Computed values

r2SCAN+rVV10 gives orthorhombic Cd2 Cs3 Hg1 P3 (Pmmn, no. 59) a ΔE$_f$ of -0.42 eV atom⁻¹.